Simulation summary

Calculations on the cleavage of the Si–O bond by aqueous OH⁻ in the Si(OH)F2-OSiH3 cluster model of SiO2 (explicit solvation by 3 further H2O, 1 mol dm⁻³ etchant, by an associative mechanism) with LC-ωPBE-D3(BJ)/SMD//B3LYP-D4 (remark: this method missed its lab check) yield a Δ‡G at 25 °C (greatest increase from the reactants or any preceding local minimum) of 63.4 kJ mol⁻¹ and a log10 of the reaction rate per bond in 1/s from the Eyring equation at 25 °C with 1 M etchant of 1.7. With DFT (r2SCAN), we obtain for interstitial Ti in Al3Ti [I4/mmm] (D022 structure) (remark: not checked against measurements; its lowest form is Ti on Al's site plus Al interstitial; uses lower magnetic states in which it wasn't relaxed) a ΔVm (c axis) of 4.4 Å³, a Vineyard attempt frequency along c of 16 THz and a modulus of the saddle-point imaginary phonon frequency for c-axis migration of 2.8 THz. Calculations on one H2O molecule in amorphous SiC:H with a hydrogen content of 42 at.% (simulation cell Si40C44H60) (permeation bottleneck of one glass cell, within a ring comprising 9 silicon and 9 carbon atoms, nearest atom of the undisturbed matrix 1.56 Å from the centre, shortest contact 1.46 Å, H to H) with transition-state theory on r²SCAN+rVV10 (remark: not checked against measurements; the glass is a bond-switching model; may hold only below about 10^5 Pa; a lower path may be missing; uncertain by an order of magnitude or more; a real film may be far more permeable) yield a log10(P in mol/m/s/Pa) for the given cell, dilute-gas regime, 25 °C of -34.7. With HSE06 on r²SCAN geometries, we obtain for an O atom (bonded to 1 In, 1 Ga and 2 Zn at 1.84 to 2.28 Å) in amorphous multicomponent oxide with In, Ga and Zn cations in a mole ratio of 1:1:4 (quenched sample no. 2, free of defects) (remark: such values missed their lab check; a learned potential made the glass) a ¹⁷O quadrupolar coupling constant C_Q of 3.08 MHz. Calculations on Si_O in ZnO with r²SCAN with HSE06 band edges (remark: an unsure finite-size correction) yield a ZPL energy for hole capture by the +2 charge state of 1.62 eV, a reorganization energy for hole capture by the q = +2 defect of 0.73 eV, a mean phonon energy ħω for hole capture at q = +2 of 49 meV, a lower bound on the Huang–Rhys factor S for hole capture in charge state +2 of 15.0, a classical hole capture barrier (q = +2) of 0.27 eV and a FWHM at 300 K of the luminescence from hole capture by a centre of charge +2 of 0.52 eV. With r²SCAN-D4//ωB97X-D3(BJ), we obtain for the gas-phase reaction e + AsOBr → AsBr + O⁺ + 2e (remark: not checked against measurements) a 0 K thermochemical threshold energy of 18.85 eV. Calculations on single Pt atom on freestanding monolayer 1H-MoS2 with one Mo and three adjacent S atoms removed from the upper face with r²SCAN+rVV10 (remark: not checked against measurements; leaving the opening costs more) yield an Eb for penetration through the sheet, from the most stable site of 1.87 eV. With r²SCAN on HSE06 geometries, we obtain for Ga_Si in 4H-SiC (4H polytype, charge 0, spin 1/2, on the hexagonal site of Si, about C1 symmetry, nucleus: Si with 4 C at 1.87 to 1.90 Å, 4.86 Å from the atom with the most spin) (remark: rough, as it's sensitive to the k-mesh; the isotropic part lacks core polarization) an isotropic hyperfine interaction with the ²⁹Si nucleus of 10.8 MHz and an anisotropic ²⁹Si hyperfine constant b (A∥ = a + 2b) of -2.08 MHz. With RPBE on r²SCAN geometries, we obtain for Cr migration by the vacancy mechanism in Al3Sc [Pm-3m] (on Al's site, paired with a vacancy of Al) a Cr magnetic moment in the lowest-energy configuration of 3.19 Bohr magnetons. Calculations on an O atom (bonded to 1 Ga and 2 Zn at 1.83 to 2.07 Å) in amorphous In-Ga-Zn oxide (In:Ga:Zn = 1:3:6) (defect-free, quenched sample 4) with LAK on r²SCAN geometries (remark: such values missed their lab check; a learned potential made the glass) yield a ¹⁷O quadrupolar coupling constant C_Q of -3.80 MHz. With PBE0-D3(BJ), we obtain for the gas-phase reaction WBr4 + SiH4 → WHBr3 + SiH3Br (remark: not checked against measurements; oxidative addition wasn't searched) a ΔH^‡ at 298 K for one step, referenced to isolated reactants of 61.0 kJ mol⁻¹ and an activation entropy at 298 K and 1 bar for a single step, relative to separated reactants of -135 J/(mol K). With B2GP-PLYP-D3(BJ)//ωB97X-D3(BJ), we obtain for the gas-phase dissociative ionization e⁻ + ReO3Br → ReO3⁺ + Br + 2 e⁻ (remark: not checked against measurements) a 0 K thermochemical threshold energy of 14.04 eV.